DFT results

LAK with a full core hole on r2SCAN geometries predicts that an O atom (neighbours Ga at 1.88 Å (which has 4 O), In at 2.12 Å (5 O), In at 2.18 Å (5 O); 2.89 Å from the defect) at an O vacancy (charge +2; the missing O was bonded to 3 In; nearest metals In at 2.3 Å, In at 2.4 Å, In at 3.0 Å, Ga at 3.5 Å and In at 3.6 Å) in amorphous InGaZnO4 of low density (5.53 g/cm³) (1 eV broadening, energy scale calibrated to ZnO's measured peak) (remark: not checked against measurements; a learned potential made the glass; includes a lasting rearrangement of the glass) has an O K-edge absorption intensity at the top of peak 1 of 2 (as a cross section) of 0.89 Mb and a X-ray absorption cross-section σ at the 2nd of 2 O K-edge peaks of 0.67 Mb.